First-principles data

Within SevenNet-0 (machine-learned potential), T1-phase sodium niobate (-4.5% (001) biaxial strain) is found to have a ΔE vs. the undeformed cell of 39.95 meV atom⁻¹ and an average in-plane normal stress (+ tensile, − compressive) of -12.23 GPa.

Within PBE+D3(BJ), tetragonal tin monoxide (-1.2% (001) biaxial strain) is found to have a DOS within ~0.2 eV of E_F of 0.054 states/eV per atom, a ΔE vs. the undeformed cell of 3.015 meV atom⁻¹ and an average in-plane normal stress (+ tensile, − compressive) of -2.086 GPa.

Within PBE, La2FeAlO6 (R-3) (ε_biax = +1.6% in the (0001) plane, all other strains zero) is found to have a net magnetization of 0.5 Bohr magnetons per atom.

zinc-blende SiGe was studied in WC, where its bulk modulus B_0 equals 82 GPa.

Within PBE, Sc3GaO6 (R3) (at 8 GPa) is found to have a CBM effective mass of 1.94 mₑ.

Within PBE, Fe3Co4Ni2Si3 (P-3m1) (-2% (0001) biaxial strain) is found to have a net magnetization of 1.1 Bohr magnetons per atom.

Within r2SCAN, rock-salt vanadium nitride is found to have a DOS within ~0.2 eV of E_F of 0.815 states/eV per atom and an average Fermi velocity of 4.417 10⁵ m/s.

LaThW2B8 (Amm2) (+1.5% (001) biaxial strain) was studied in r²SCAN+D3(BJ)-ATM+SOC, where its volume per atom equals 12 Å^3/atom.